DFT results

Crystal  Space group  Case  Theory  Remark  Result
Ru2LaGeP  No. 107  neutral Ge_Ru, 25-atom cell  rev-vdW-DF2  -  density of states within about 0.4 eV of the Fermi energy 0.502 states/eV per atom
TlCaBr3  No. 11  free-standing 2D crystal, 2 layers  LDA  -  effective mass of electrons 0.73 m₀
silver zinc tin sulfide  No. 121  P_Sn, 1 in 4  SOGGA11  -  calculated largest E_g near the Fermi energy 0.351 eV; calculated HOMO-LUMO energy gap ΔE_HL 0.000 eV
Bi2TmO4Cl  No. 123  neutral V_Bi, 32-atom cell, from the pure elements  BEEF-vdW  doubtful: it includes the strain energy of another functional's geometry  formation energy E_f 5.8 eV